First-principles data

[r²SCAN+rVV10] bare (0001)-oriented Ru, band of the antisymmetric C-H stretch of CH3 bonded to Al (2 modes per cell) at the reacting site after the step AlMe3 → AlMe2* + Me*, 1.0 nm² cell (remark: such values missed their lab check in r2SCAN+rVV10; the product may have lower forms): harmonic wavenumber of the band's lowest mode = 3081 cm-1, harmonic wavenumber of the band's highest mode = 3091 cm-1
[r²SCAN+rVV10] OH-terminated α-Al2O3(0001) with 15.3 bridging OH nm⁻², band of the bend of OH bonded to two Al (the 3rd highest in wavenumber of 3 such; 4 modes per cell) at the reacting site after the step O-H* + (O)2HfCl2* → (O)3HfCl* + HCl (earlier: HfCl4 binds at O-H and loses Cl as HCl, then the grafted group loses Cl as HCl to another O-H), 1.4 nm² cell (remark: such values missed their lab check in r2SCAN+rVV10; the product may have lower forms; less sure, as it couples to atoms that were held): harmonic wavenumber of the band's lowest mode = 745 cm-1, harmonic wavenumber of the band's highest mode = 789 cm-1, harmonic wavenumber (as seen by a field normal to the surface) = 775 cm-1, harmonic wavenumber (as seen by a field parallel to the surface) = 762 cm-1
[r²SCAN+rVV10] hydroxylated α-cristobalite SiO2(101) (single silanols, 4.9 OH/nm²), band of the rock of CH3 bonded to Si (the higher in wavenumber of 2 such; 4 modes per cell) at the reacting site after the step O-H* + SiMe3(NC4H8) → O-SiMe2(NC4H8)* + CH4, 1.6 nm² cell (remark: such values missed their lab check in r2SCAN+rVV10; the product may have lower forms): harmonic wavenumber of the band's lowest mode = 823 cm-1, harmonic wavenumber of the band's highest mode = 865 cm-1, harmonic wavenumber (as seen by a field normal to the surface) = 860 cm-1, harmonic wavenumber (as seen by a field parallel to the surface) = 848 cm-1
[r²SCAN+rVV10] β-Si3N4(0001) with NH2 and NH coverages of 6.0 and 6.0 nm⁻², band of the bend of NH bonded to two Si (2 modes per cell) at the reacting site before the step Ru(chd)(CO)3 → Ru(chd)(CO)2* + CO (chd = 1,3-cyclohexadiene), 1.5 nm² cell (remark: such values missed their lab check in r2SCAN+rVV10): harmonic wavenumber of the band's lowest mode = 1210 cm-1, harmonic wavenumber of the band's highest mode = 1227 cm-1, harmonic wavenumber (as seen by a field normal to the surface) = 1226 cm-1, harmonic wavenumber (as seen by a field parallel to the surface) = 1215 cm-1
[r²SCAN+rVV10] AlN(10-10), with one OH on each top Al and one H on each top N, band of the symmetric C-H stretch of CH3 bonded to Si (3 modes per cell) at the reacting site after the step O-H* + SiMe3(NMe2) → O-SiMe3* + HNMe2, 0.9 nm² cell (remark: the product may have lower forms): harmonic wavenumber of the band's lowest mode = 2997 cm-1, harmonic wavenumber of the band's highest mode = 3006 cm-1
[r²SCAN+rVV10] hydroxylated hexagonal La2O3(0001), with 10.0 OH per nm², band of the bend of OH bonded to three La (the lower in wavenumber of 2 such; 5 modes per cell) at the reacting site after the step O-H* + MoO2Cl2 → O-MoO2Cl* + HCl, 1.2 nm² cell (remark: such values missed their lab check in r2SCAN+rVV10; one of several forms of this termination; the product may have lower forms): harmonic wavenumber of the band's lowest mode = 459 cm-1, harmonic wavenumber of the band's highest mode = 538 cm-1, harmonic wavenumber (as seen by a field normal to the surface) = 520 cm-1, harmonic wavenumber (as seen by a field parallel to the surface) = 504 cm-1
[r²SCAN+rVV10] bare (111)-oriented Ir, band of the umbrella of CH3 bonded to Pt (2 modes per cell) at the reacting site after the step Pt(MeCp)Me3 → Pt(MeCp)Me2* + Me*, 1.0 nm² cell (remark: such values missed their lab check in r2SCAN+rVV10; other bonds also changed, which the equation doesn't show; the product may have lower forms): harmonic wavenumber of the band's lowest mode = 1185 cm-1, harmonic wavenumber of the band's highest mode = 1215 cm-1
[r²SCAN+rVV10] hydroxylated monoclinic ZrO2(001) slab carrying 7.5 bridging OH groups per square nanometer, band of the Hf-Cl stretch of Cl bonded to Hf (2 modes per cell) at the reacting site after the step O-H* + HfCl4 → O-HfCl3* + HCl, 1.1 nm² cell (remark: such values missed their lab check in r2SCAN+rVV10; the product may have lower forms; less sure, as it couples to atoms that were held): harmonic wavenumber of the band's lowest mode = 316 cm-1, harmonic wavenumber of the band's highest mode = 342 cm-1, harmonic wavenumber (as seen by a field normal to the surface) = 342 cm-1, harmonic wavenumber (as seen by a field parallel to the surface) = 319 cm-1
[r²SCAN+rVV10] InGaZnO4 (amorphous, surface OH: 6.9 nm⁻²), band of the scissor of CH2 bonded to C and O (3 modes per cell) at the reacting site after the step O-H* + Si(OEt)4 → O-Si(OEt)3* + EtOH, 1.2 nm² cell (remark: such values missed their lab check in r2SCAN+rVV10; one small patch, and a learned potential made the glass; the product may have lower forms): harmonic wavenumber of the band's lowest mode = 1501 cm-1, harmonic wavenumber of the band's highest mode = 1513 cm-1
[r²SCAN+rVV10] Si(001)-2x1 with a chemisorbed H layer, band of the bend of GeH bonded to B, Ge and two Si (mixed with the Ge-B stretch of BH2 bonded to two Ge; 2 modes per cell) at the reacting site after the step BH3(g) + H* → BH2* + H2(g) (at a surface Ge atom next to Ge), 2.4 nm² cell (remark: the product may have lower forms): harmonic wavenumber of the band's lowest mode = 522 cm-1, harmonic wavenumber of the band's highest mode = 554 cm-1
[r²SCAN+rVV10] 4H-SiC(0001), with one OH on each top Si atom, band of the bend of OH bonded to Si (7 modes per cell) at the reacting site before the step O-H* + Hf(NMe2)4 → O-Hf(NMe2)3* + HNMe2, 1.0 nm² cell (remark: an idealized termination): harmonic wavenumber of the band's lowest mode = 991 cm-1, harmonic wavenumber of the band's highest mode = 1044 cm-1, harmonic wavenumber (as seen by a field normal to the surface) = 1042 cm-1, harmonic wavenumber (as seen by a field parallel to the surface) = 1037 cm-1
[r²SCAN+rVV10] bare Cu(100), band of the antisymmetric deformation of CH3 bonded to Si (mixed with the antisymmetric deformation of CH3 bonded to N; umbrella of CH3 bonded to N; 7 modes per cell) at the reacting site after the step SiMe3(NMe2) → SiMe3* + NMe2*, 1.0 nm² cell (remark: such values missed their lab check in r2SCAN+rVV10; the product may have lower forms): harmonic wavenumber of the band's lowest mode = 1408 cm-1, harmonic wavenumber of the band's highest mode = 1440 cm-1
[r²SCAN+rVV10] adsorbate-free TiN(100), band of the C-H stretch of CH3 bonded to Si (2 modes per cell) at the reacting site after the step SiMe3Cl → SiMe3* + Cl*, 1.2 nm² cell (remark: such values missed their lab check in r2SCAN+rVV10; the product may have lower forms): harmonic wavenumber of the band's lowest mode = 3035 cm-1, harmonic wavenumber of the band's highest mode = 3041 cm-1
[r²SCAN+rVV10] H-passivated Si0.5Ge0.5(100)-2×1 surface with one H atom per dimer atom, band of the bend of SiH bonded to three Ge (2 modes per cell) at the reacting site before the step Si-H* + Hf(NEtMe)4 → Si-Hf(NEtMe)3* + HNEtMe, 1.2 nm² cell (remark: one random arrangement of the alloy): harmonic wavenumber of the band's lowest mode = 608 cm-1, harmonic wavenumber of the band's highest mode = 614 cm-1
[r²SCAN+rVV10] bare Mo(110), band of the torsion of CH3 bonded to C (3 modes per cell) at the reacting site after the step SiH3(NiPr2) → SiH3* + NiPr2*, 1.1 nm² cell (remark: such values missed their lab check in r2SCAN+rVV10; the product may have lower forms): harmonic wavenumber of the band's lowest mode = 317 cm-1, harmonic wavenumber of the band's highest mode = 329 cm-1
[r²SCAN+rVV10] fully H-covered Ge(111) surface (one terminal H per first-layer Ge), band of the torsion of CH3 bonded to N (mixed with the skeletal bend at Hf bonded to Ge and three N; Hf-N stretch of N bonded to two C and Hf; 5 modes per cell) at the reacting site after the step Ge-H* + Hf(NMe2)4 → Ge-Hf(NMe2)3* + HNMe2, 1.2 nm² cell (remark: the product may have lower forms): harmonic wavenumber of the band's lowest mode = 301 cm-1, harmonic wavenumber of the band's highest mode = 360 cm-1